H_i near the a-HfO₂/a-SiO₂ interface, 4.0 Å into the amorphous HfO2 from interface 2, bonded to 1 O at charge +1, bonded to 3 Hf at charge -1 | HISS (remark: one site in one model; the H stays a proton, with its electrons on the stack's own atoms; not converged with the cell's size; its depth differs with its charge; the same calculation in HSE06 missed its lab check) | effective correlation energy U_eff at charge state 0 -2.03 eV
H interstitial in amorphous In-Ga-Zn-O (In:Ga:Zn = 3:1:2), Fermi level at the conduction band minimum, against ½H2 | HSE06 (relaxed in HSE06) (remark: a learned potential made the glass; not checked against measurements; some of its traps are shallow in r2SCAN, and may ionise in a larger cell) | site-to-site standard deviation of the formation energy in charge state -1 0.49 eV
SiO₂ on (112̄0)-oriented SiC (4H polytype), O atom (bonded to 2 Si at 1.61 Å with an angle of 144°; 4.6 Å from the defect's centre; 4.7 Å into the amorphous SiO2 from the interface) at an O vacancy (charge 0; 4.0 Å into the amorphous SiO2 from the interface) in a stack | r²SCAN ΔSCF on HSE06 geometries (remark: atoms' shifts narrowly missed their lab check; one small model of the interface) | O 1s core-level shift relative to the same atom in the defect-free structure -0.02 eV
gas-phase dissociative electron attachment e⁻ + GeMe3(SiH3) → GeMe3 + SiH3⁻ | r²SCAN-D4//ωB97X-D3(BJ) (remark: not checked against measurements) | thermochemical threshold at 0 K 1.69 eV
non-crystalline Hf₂Si₂O₅N₂, reaction Hf-N + H2O → Hf-OH + H-N of one molecule with one Hf-N bond, at one 2.08 Å bond picked as typical, with the attacked Hf bonded to 5 O and 2 N, and the leaving N to 1 Si and 2 Hf at angles of 106° and 122° to the bond | r²SCAN+rVV10 (remark: this method missed its lab check on reaction energies; a learned potential made the glass; other bonds change too; the search is unsure in glasses with a metal; the attacked bond doesn't fully break) | net reaction energy E_rxn (reference: molecule in vacuum and empty glass matrix, negative values favorable) 0.17 eV
amorphous In-Ga-Zn-O (In:Ga:Zn = 2:2:1), O atom (bonded to 3 In and 1 Ga at 1.83 to 2.61 Å), defect-free, quenched sample 4 | r²SCAN (remark: such values missed their lab check; a learned potential made the glass; the sign means little, as η is near 1) | ¹⁷O quadrupole coupling constant (C_Q) -2.71 MHz | quadrupolar asymmetry parameter ηQ 0.99
bond scission of adsorbed Mo(C₂H₅)F that gives Mo(C₂H₅)* and F* on molybdenum (110) | RPBE//rev-vdW-DF2 | Ea from the adsorbed reactant 0.69 eV
CuAu-ordered Ga₀.₅Al₀.₅As in P4̄m2, #115, Zn_Al defect, an ordered alloy | DD-RSH-CAM | r_min(Zn–As), charge state q = 0 2.45 Å | off-center displacement of Zn (charge state 0) 0.02 Å | r_min(Zn–As), charge state q = -1 2.46 Å | off-center displacement of Zn (charge state -1) 0.01 Å
bare Ru(0001) slab, (2,4-dimethylpentadienyl)(ethylcyclopentadienyl)ruthenium adsorbed on a full inhibitor layer of pyridine (bound by pyridine → pyridine*; 2.5 per nm²), 1.57 nm² cell, gas at 10 Pa | transition-state theory on optB88-vdW//r²SCAN+rVV10 (remark: not checked against measurements; with estimated vibrations) | log10 of the equilibrium site occupancy (fraction of sites) by the intact molecule at 250 °C, neglecting reactions -6.3
Al₃Sc (L12, Cu3Au structure type), Σ5 (310)[001] symmetric tilt GB, Ti on Sc site, one solute atom per 1.06 nm² | RPBE (remark: not checked against measurements) | Rice-Wang ΔW_sep per solute, most favorable free-surface site on either side of the fracture (< 0 embrittling) 0.11 eV
Ni(PF₃)₄ adsorbed on δ-Ni₂Si(100) (b < a < c setting) with Ni termination | rev-vdW-DF2 (remark: some starts fell apart, so it may be short-lived) | adsorption-induced change in zero-point energy 0.01 eV | Bader charge on the adsorbate (net) -0.12 e | ΔΦ (after minus before adsorption) at one adsorbate per 1.57 nm² -0.19 eV | highest harmonic vibrational frequency of the adsorbate 880 cm^-1
Si–Br bond cleavage by F⁻ in SiH₂(SiH₃)–Br (a cluster model of halogen-etched silicon) in aqueous solution, 3 further explicit waters, etchant at 1 mol/L, associative path | PBE0-D3(BJ)/SMD//B3LYP-D4 (remark: this method missed its lab check; no saddle was found, so a constrained structure stands in for it) | free energy of the Si–F bond-forming transition state TS1 relative to the isolated reactants at 25 °C 32.7 kJ/mol | free energy of the second transition state (Si–Br bond breaking) relative to the isolated reactants at 25 °C 1.2 kJ/mol
gaseous WO⁻, quartet, anion of: tungsten monoxide | B2GP-PLYP-D3(BJ)//ωB97X-D3(BJ) (remark: the doublet is spin-contaminated, so the true gap may differ much) | doublet–quartet electronic energy gap (ED − EQ) 0.33 eV
Ni(CH₃CH(CH₃)NC(CH₂)NCH(CH₃)CH₃)/NiSi₂(111) (Si-terminated) | RPBE//rev-vdW-DF2 (remark: the same calculation in rev-vdW-DF2 missed its lab check) | energy of formation from Ni(s), CH₄(g), NH₃(g) and H₂(g) 8.74 eV
unmodified Cu₂O (111) surface, ordered monolayer of the thiol C11H24OS (R-SH → RS* + H*, R = 11-hydroxyundecyl, H* on a surface anion), 4.84 molecules per nm², 3 per cell | rev-vdW-DF2 (remark: this kind of calculation missed its lab check; such changes were mostly too negative; a non-stoichiometric surface may be more stable; the molecules pull a cation off the surface, and may etch it) | coating-induced vacuum level shift without band bending -0.60 eV
two-atom system of uncharged In and Hg in free space, lowest electronic state found, relative to the separate atoms | scalar-relativistic MP2 (remark: not checked against measurements) | interaction energy ΔE_int at 0.9 Å 519.2 eV | interaction energy ΔE_int at 1 Å 332.1 eV | interaction energy ΔE_int at 1.1 Å 216.5 eV | interaction energy ΔE_int at 1.2 Å 142.7 eV | interaction energy ΔE_int at 1.3 Å 93.12 eV | interaction energy ΔE_int at 1.4 Å 60.95 eV